DFT results

When CaGeIr$_2$Si [I4mm] is calculated with HSE12s, the lowest Γ-point phonon frequency excluding acoustic modes (imaginary reported as negative) is 129.5 cm-1.

When PbSe$_2$Sr [P4/mmm] is calculated with r2SCAN, the lowest Γ-point phonon frequency excluding acoustic modes (imaginary reported as negative) is 14.13 cm-1.

When In$_5$N$_4$P [R3m] is calculated with PBEsol, the lowest Γ-point phonon frequency excluding acoustic modes (imaginary reported as negative) is 36.70 cm-1.

We ran PBEsol on CMo$_2$N$_2$Zr [I4mm] and found that its lowest Γ-point phonon frequency excluding acoustic modes (imaginary reported as negative) is -152.0 cm-1.

We ran HSE06+D3(BJ) on ZrSn2S4Se2 [Cm] (+1.5% biaxial strain in the (010) plane, other dimensions held) and found that its lowest Γ-point phonon frequency excluding acoustic modes (imaginary reported as negative) is 40.93 cm-1.

We ran r2SCAN+D3(BJ) on AgInP2Se5S [P1] and found that its lowest Γ-point phonon frequency excluding acoustic modes (imaginary reported as negative) is 21.44 cm-1.

We ran PBEsol on Hg$_4$MgSe$_4$Te$_2$Zn [Cm] (at 4 GPa) and found that its lowest Γ-point phonon frequency excluding acoustic modes (imaginary reported as negative) is 12.44 cm-1.

When PbPt$_2$SiTi$_2$ [P$\bar{4}$m2] is calculated with PBEsol, the lowest Γ-point phonon frequency excluding acoustic modes (imaginary reported as negative) is 89.46 cm-1.